DFT results

| Crystal | Space group | Theory | Result |
|---|---|---|---|
| Mg5Pd6Al | Immm, orthorhombic | DFT-r2SCAN | interband ε2 (3 eV) 6.0; interband ε2 (5 eV) 4.4 |
| Mg2Ni3As | P63/mmc | DFT-r2SCAN | interband ε2 (3 eV) 13; interband ε2 (5 eV) 6.9 |
| Sc2Au6Zn | P42/mnm, tetragonal | DFT-r2SCAN | interband ε2 (3 eV) 9.3; interband ε2 (5 eV) 8.9 |
| La4Sb2PTe | P2/m | r2SCAN+rVV10 | interband ε2 (0.5 eV) 2.6; interband ε2 (0.75 eV) 0.69; interband ε2 (1 eV) 0.75; interband ε2 (1.25 eV) 2.2; interband ε2 (1.5 eV) 5.3; interband ε2 (2 eV) 7.1 |
| Ag3Zn2In2 | P-1 | DFT-r2SCAN | interband ε2 (0.5 eV) 89; interband ε2 (0.75 eV) 66; interband ε2 (1 eV) 44; interband ε2 (1.25 eV) 41; interband ε2 (1.5 eV) 36; interband ε2 (2 eV) 23 |
| HfZr2Ge2 | P4/mbm, tetragonal | DFT-r2SCAN | interband ε2 (0.5 eV) 44; interband ε2 (0.75 eV) 39; interband ε2 (1 eV) 28; interband ε2 (1.25 eV) 19; interband ε2 (1.5 eV) 19; interband ε2 (2 eV) 17 |
| Fe3Al (triiron aluminide) | Immm, orthorhombic | DFT-r2SCAN | interband ε2 (0.5 eV) 41; interband ε2 (0.75 eV) 33; interband ε2 (1 eV) 28; interband ε2 (1.25 eV) 23; interband ε2 (1.5 eV) 19; interband ε2 (2 eV) 17 |
| La2Pt4GaSi3 | P-4m2 | DFT-r2SCAN | interband ε2 (3 eV) 8.9; interband ε2 (5 eV) 8.5 |
| CaAu2Sn3 | C2/m, monoclinic | DFT-r2SCAN | interband ε2 (3 eV) 14; interband ε2 (5 eV) 4.8 |
| LaCu2Zn | R3m, rhombohedral | DFT-r2SCAN | interband ε2 (0.5 eV) 63; interband ε2 (0.75 eV) 44; interband ε2 (1 eV) 36; interband ε2 (1.25 eV) 29; interband ε2 (1.5 eV) 22; interband ε2 (2 eV) 13 |
| La2ScPt7P3 | I-4m2 | DFT-r2SCAN | interband ε2 (0.5 eV) 24; interband ε2 (0.75 eV) 17; interband ε2 (1 eV) 25; interband ε2 (1.25 eV) 24; interband ε2 (1.5 eV) 24; interband ε2 (2 eV) 21 |
| La9Co2In3 | P-3m1, trigonal | DFT-r2SCAN | interband ε2 (3 eV) 12; interband ε2 (5 eV) 7.8 |
| CaRh2Ga2 | I4/mmm | DFT-r2SCAN | interband ε2 (3 eV) 9.7; interband ε2 (5 eV) 4.8 |
| Hf3Zr3GeSb2 | P-62m, hexagonal | DFT-r2SCAN | interband ε2 (0.5 eV) 33; interband ε2 (0.75 eV) 39; interband ε2 (1 eV) 30; interband ε2 (1.25 eV) 40; interband ε2 (1.5 eV) 33; interband ε2 (2 eV) 25 |
| SrPdSnSi2 | I4mm, tetragonal | DFT-r2SCAN | interband ε2 (3 eV) 16; interband ε2 (5 eV) 6.8 |
| Pt2Ge3 | R-3c | DFT-r2SCAN | interband ε2 (0.5 eV) 51; interband ε2 (0.75 eV) 58; interband ε2 (1 eV) 44; interband ε2 (1.25 eV) 39; interband ε2 (1.5 eV) 27; interband ε2 (2 eV) 21 |
| Mg2Pd2In | R-3m, rhombohedral | DFT-r2SCAN | interband ε2 (0.5 eV) 19; interband ε2 (0.75 eV) 12; interband ε2 (1 eV) 13; interband ε2 (1.25 eV) 14; interband ε2 (1.5 eV) 10; interband ε2 (2 eV) 5.4 |
| Sr2Pd2Al | Fdd2 | DFT-r2SCAN | interband ε2 (3 eV) 6.0; interband ε2 (5 eV) 4.2 |
| La2NiPtN | P4/mmm, tetragonal | DFT-r2SCAN | interband ε2 (0.5 eV) 31; interband ε2 (0.75 eV) 19; interband ε2 (1 eV) 13; interband ε2 (1.25 eV) 14; interband ε2 (1.5 eV) 14; interband ε2 (2 eV) 15 |
| Y6ScTe8 | Fm-3m, cubic | r2SCAN+rVV10 | interband ε2 (3 eV) 5.3; interband ε2 (5 eV) 9.2 |
| La12Ni6Al | Im-3 | DFT-r2SCAN | interband ε2 (3 eV) 12; interband ε2 (5 eV) 5.8 |
| VRh6Pd | P4/mmm | DFT-r2SCAN | interband ε2 (3 eV) 18; interband ε2 (5 eV) 4.5 |
| CrPt8 | I4/mmm, tetragonal | DFT-r2SCAN | interband ε2 (3 eV) 15; interband ε2 (5 eV) 4.8 |
| MnFe6Ge6 | P6/mmm, hexagonal | DFT-r2SCAN | interband ε2 (3 eV) 13; interband ε2 (5 eV) 13 |